First-principles data

a-SiO₂ surface at a coverage of 4.1 OH/nm², band of the antisymmetric Mo-Cl stretch of Cl bonded to Mo (one mode per cell) at the reacting site before the step O-H* + (O)2MoCl3* → (O)3MoCl2* + HCl (earlier: MoCl5 binds at O-H and loses Cl as HCl, then the grafted group loses Cl as HCl to another O-H), 1.5 nm² surface cell | GGA-PBEsol (remark: not checked against measurements; one small patch, and a learned potential made the glass; less sure, as it couples to atoms that were held) | infrared intensity I⊥ (per cell, field perpendicular to the surface plane) 0.1 km/mol